## rock-salt PSc (Fm-3m)
rSCAN results
calculated band gap: 0.00 eV
observed: band gap = 1.1 eV

## rhombohedral AlBiO3, Cr(Bi) defect, 1/8 substitution
PBEsol results
net spin magnetization integrated over the cell: 3 μ_B
largest local spin magnetic moment μ_spin: 2.848 μ_B

## BiMgO3 (R3), Li(Mg) defect (site 1 of 2), 1/8 substitution
EV93 results
remark: doubtful: the moment doesn't fit the electron count, so bands are partly filled on this k-mesh
calculated widest band gap in the vicinity of the Fermi level: 1.053 eV
calculated energy gap between occupied and unoccupied states: 0.000 eV

## C3Hf2Nb4 (C2/m)
PET-OMat-S (machine-learned potential) results
cell volume per atom: 14.9 Å³ per atom

## AsRh2SiSr (I4mm)
r2SCAN+D3(BJ) results
density of electronic states g(E) within roughly 0.2 eV on either side of the Fermi level: 0.511 states/eV per atom

## Ca3O5Si (P63mc)
HSE06 results
calculated widest band gap in the vicinity of the Fermi level: 4.367 eV
calculated energy gap between occupied and unoccupied states: 4.367 eV

## NiAs-type AlP
HSE06 results
density of electronic states g(E) within roughly 0.4 eV on either side of the Fermi level: 0.124 states/eV per atom

## AlAs2Ga (Imm2)
mBEEF results
density of electronic states g(E) within roughly 0.2 eV on either side of the Fermi level: 0.368 states/eV per atom

## SSn (Cmc21)
vdW-DF results
calculated band gap: 0.96 eV
observed: SSn (α, herzenbergite): band gap = 1.1 eV (bulk)

## WRhPt (Imm2), (100) surface, 6.8 Å film
r2SCAN+SOC results
WF: 4.63 eV

## AsB4Mo10P (I422)
WC results
calculated band gap: 0.00 eV

## Sr2AgZn (P4/mmm), (110) surface, 5.4 Å film
r2SCAN+SOC results
density of electronic states g(E) within roughly 0.2 eV on either side of the Fermi level: 0.924 states/eV per atom

## O6RuTeTl (P312), (11-20)-oriented surface, 5.3 Å slab
HISS results
total magnetic moment per atom: 0.11 μB/atom

## AlCuIrPt (F-43m)
HSE06 results
remark: doubtful
density of electronic states g(E) within roughly 0.4 eV on either side of the Fermi level: 0.247 states/eV per atom

## Al2MgO4 (I41/amd), Se(Al) defect, 1/8 substitution
HSE06 results
lattice parameter a: 5.746 Å
c: 8.334 Å
average nearest-neighbor distance at the 6-coordinate dopant site: 2.158 Å
volumetric strain based on volume per atom: 4.305 %

## B1 CdS, vanadium on the Cd site, x_V = 6.25%
PBEsol results
remark: doubtful: the moment doesn't fit the electron count, so bands are partly filled on this k-mesh
net spin magnetization integrated over the cell: 2.778 μ_B
largest local spin magnetic moment μ_spin: 2.305 μ_B

## BiC4Ga4Ta7 (P-6m2), intermediate pair
HSE06 results
remark: doubtful: it includes the strain energy of another functional's geometry
pair interaction energy E_int (negative values indicate attraction): -0.694 eV

## In2SSeTe (Cm)
rVV10 results
density of electronic states g(E) within roughly 0.2 eV on either side of the Fermi level: 0.298 states/eV per atom

## CoFe5 (P-3m1), (11-20)-oriented surface, 4.0 Å slab
PBEsol+DMFT results
largest lasting magnetic moment of any d shell in the paramagnetic regime: 2.289 μ_B
largest equal-time local magnetic moment of any d shell: 2.617 μ_B

## GeHfSe (P4/nmm), (100)-oriented surface, 14.7 Å slab
TASK results
calculated band gap: 0.00 eV

## Al3Ga4In3P4Sb6 (Cm)
PBEsol results
ΔHf: -0.16 eV/atom

## Al5W (P6322), Re(W) defect, 1/6 substitution
PBEsol results
density of electronic states g(E) within roughly 0.4 eV on either side of the Fermi level: 0.202 states/eV per atom

## AlTi5Zn4 (P4/mmm)
PBEsol+DMFT results
largest lasting magnetic moment of any d shell in the paramagnetic regime: 0.443 μ_B
largest equal-time local magnetic moment of any d shell: 1.766 μ_B
mass enhancement m*/m: 1.448

## CaBiO2I (I4mm), (100) surface, 6.0 Å film
TASK results
EA: 2.46 eV